Computed values

We ran LDA on ReMoP2Cl2 (P-6m2, No. 187) (at 1 GPa) and found that its N(E) within ~0.2 eV of EF is 0.848 states/eV per atom.